DFT results

Calculations on AuNb2C [P63/mmc] with HISS yield a mean atomic volume of 14.7 Å^3/atom. Calculations on SnZnNa2Cl6 [R3] with DFT (PBEsol) yield a mean atomic volume of 24.5 Å^3/atom.